First-principles data

## LaZnPO (P4/nmm), (101) surface, 10.9 Å film
HSE results
calculated E_gap: 1.84 eV
lab value: bulk LaZnPO (P4/nmm): band gap = 1.5 eV (approximate)